We ran HISS on ClF2GeK(010) [P21/m] (8.8 Å film) and found that its electron affinity is 1.9 eV.